DFT results

[HSE06] oxygen vacancy near the a-Al₂O₃/a-InGaZnO₄ interface, 6.6 Å deep in a-InGaZnO₄, measured from interface 2 (remark: one site in one model; the glass itself may hold the carrier; includes a wider rearrangement of the stack; a lower structure may be missing; this method missed its lab check): (+2/0) charge transition level above the VBM of amorphous InGaZnO₄ = 2.50 eV